Crystal & System & Theory & Remark & Isotropic ⁷³Ge hyperfine constant [MHz] & b(⁷³Ge) (hyperfine tensor with A∥ = a + 2b) [MHz] \\
\hline
zinc-blende Si$_{0.5}$Ge$_{0.5}$ & fluorine interstitial, an ordered alloy, charge 0, spin 1/2, about Cs symmetry, nucleus: Ge with 1 F at 2.20 Å and 3 Si at 2.36 Å, with the most spin & r²SCAN on HSE06 geometries & this charge is never the stable one; the isotropic part lacks core polarization & -75.5 & -15.8 \\
Ge & vacancy neighboring a vacancy, at the measured lattice, charge -3, spin 1/2, about C1 symmetry, nucleus: Ge with 4 Ge at 2.45 to 2.52 Å, 2.52 Å from the atom with the most spin & DD-PBE0 on HSE06 geometries & probably depends on the cell's size; sensitive to the k-mesh; rough, as it's sensitive to the k-mesh; the isotropic part lacks core polarization & -14.1 & -1.64 \\